First-principles data

According to ωB97X-D3(BJ), the gas-phase ligand exchange MoH2(EtCp)2 + AlCl3 → MoH(EtCp)2Cl + AlHCl2 has a Mo–H interatomic distance for the bond that reacts in the first reactant of 1.67 Å, a Mo-H Mayer BO (reacting bond, reactant 1) of 0.84, a first reactant's Hirshfeld charge on molybdenum of 0.35 e, a bond distance d(Al–Cl) (reactant 2, reacting bond) of 2.07 Å, a Mayer bond order of the second reactant's reacting aluminum–chlorine bond of 1.27 and a charge on the aluminum centre in the second reactant by Hirshfeld partitioning of 0.54 e.

At the ωB97X-D3(BJ) level, the gas-phase abstraction MoH2(EtCp)2 + O → MoH(EtCp)2 + OH shows a Mo–H interatomic distance for the bond that reacts in the first reactant of 1.67 Å, a Mo-H Mayer BO (reacting bond, reactant 1) of 0.84 and a first reactant's Hirshfeld charge on molybdenum of 0.35 e.

According to ωB97X-D3(BJ), the gas-phase ligand exchange MoH2Cp2 + SiCl4 → MoHCp2Cl + SiHCl3 has a Mo–H interatomic distance for the bond that reacts in the first reactant of 1.67 Å, a Mo-H Mayer BO (reacting bond, reactant 1) of 0.84, a first reactant's Hirshfeld charge on molybdenum of 0.35 e, a bond distance d(Si–Cl) (reactant 2, reacting bond) of 2.02 Å, a Mayer bond order of the second reactant's reacting silicon–chlorine bond of 1.25 and a charge on the silicon centre in the second reactant by Hirshfeld partitioning of 0.34 e.